DFT results

compound  system  theory  remark  result
clean NiSi(010) surface (indexed in Pnma with b as the shortest axis)  F atom (in C4F5; bonded to C; F-C 1.40 Å) of reacted hexafluorobutadiene (split into C4F5 (on Ni and Si) and F (on Si)), coverage 0.89 per nm²  r2SCAN on r2SCAN+rVV10 geometries  the thin slab distorts; the surface is metastable, as it has a lower form; other products may be lower  Bader charge of F (ground state) -0.65 e; Bader charge of F (with the core hole, counting its charge) 0.04 e; adsorbate's gain of Bader electrons with the core hole (which overstates the charge transfer) 0.59
rearranged bare monoclinic HfO2(001) after adsorption of 11.4 HF/nm²  1.05 nm² cell  r2SCAN+rVV10  a rebuilt layer, which a real surface needn't reach; from a provisional projection  mean ICOHP of the intact back bonds to Hf before the modification (surface O bonded to 1 H of the added atoms) -7.17 eV; mean ICOHP of the intact back bonds to Hf after the modification (surface O bonded to 1 H of the added atoms) -5.06 eV
low-density non-crystalline InGaZnO4 (mass density 5.24 g/cm³)  Zn atom (bonded to 3 O and 1 H; to 4 O without the defect; 1.74 Å from the defect) at an O vacancy holding one H (charge +1; as H on metal; the missing O was bonded to 1 Ga and 2 Zn; nearest metals Ga at 1.9 Å, Zn at 2.1 Å, Zn at 2.2 Å, Zn at 3.0 Å and Ga at 3.0 Å)  HSE06 on r2SCAN geometries  such values missed their lab check; a learned potential made the glass; includes a lasting rearrangement of the glass  quadrupole coupling C_Q of ⁶⁷Zn -26.8 MHz
the reaction 3 RhCl(PF3)2(g) + 11/2 SiH3CH3(g) → Rh3Si4(s) + 6 PF3(g) + 3/2 SiCl2(g) + 33/4 H2(g) + 11/2 CH3(g)  -  r2SCAN+rVV10//rev-vdW-DF2  this method missed its lab check, putting depositions too far uphill  electronic reaction energy 6.79 eV; reaction free energy with each gas at 1 bar (200 °C) -2.36 eV; reaction free energy with each gas at 1 bar (300 °C) -4.00 eV; reaction free energy with each gas at 1 bar (400 °C) -5.63 eV
In-Ga-Zn oxide (amorphous, 1:3:2 metal atomic ratio)  O atom (bonded to 2 Ga and 1 Zn; 2.21 Å from the defect) at interstitial H (charge -1; as a hydroxyl; nearest metals Ga at 2.4 Å, Zn at 2.6 Å, In at 3.0 Å, Ga at 3.1 Å and Zn at 3.3 Å)  HSE06 on r2SCAN geometries  such values missed their lab check; a learned potential made the glass; metals trap two of the electrons, and in HSE06 such forms are almost never as stable as charge +1; includes a lasting rearrangement of the glass  quadrupole coupling C_Q of ¹⁷O 5.58 MHz
gaseous MoCp2(OH)  name: bis(cyclopentadienyl)(hydroxo)molybdenum  ωB97M-V without VV10//ωB97X-D3(BJ)  -  dipole moment 2.36 D
H2O on Si-terminated MnP-type RhSi(011), axes b < a < c  -  rev-vdW-DF2  -  shortest bond from adsorbate O to surface Si 2.01 Å; longest O-H bond length within the adsorbate 0.99 Å
gas-phase dissociative ionization e⁻ + SbHMe → SbH⁺ + CH3 + 2 e⁻  -  CCSD(T)//ωB97X-D3(BJ)  not checked against measurements  thermochemical threshold energy at 0 K 10.77 eV